Simulation summary

otherwise H-covered Si(001)-(2×1) with SB steps (rebonded), reaction GeCl2(g) → GeCl2* (addition to dangling bonds; the Ge atom bridges the two sites) at the two atoms of the upper terrace's last dimer (bare Si and bare Si), 4.73 nm² slab cell; transition-state theory on RPBE//r²SCAN+rVV10 (remark: r2SCAN+rVV10 missed its lab check on barriers; a lower path may exist); base-10 logarithm of the rate constant (s⁻¹) at 400 °C, with the adsorbed state as the initial state: 11.7; base-10 logarithm of the rate constant (s⁻¹) at 600 °C, with the adsorbed state as the initial state: 11.9; base-10 logarithm of the rate constant (s⁻¹) at 800 °C, with the adsorbed state as the initial state: 12.0; base-10 logarithm of the rate constant (s⁻¹) at 1000 °C, with the adsorbed state as the initial state: 12.1
ordinary Si-Si bond close to the interface of SiO₂ with Si₀.₅Ge₀.₅(001) coherently strained to Si, 1.4 Å into the Si0.5Ge0.5 from interface 1, at a site bonded to 1 Ge + 1 O + 2 Si; HSE06 (remark: one site in one model); integrated spin density in charge state -1: 1 μB; shortest Si-Si distance across the vacancy in charge state -1: 2.28 Å; largest Hirshfeld-projected spin on any one atom, an Ge atom, charge state -1: 0.16 μB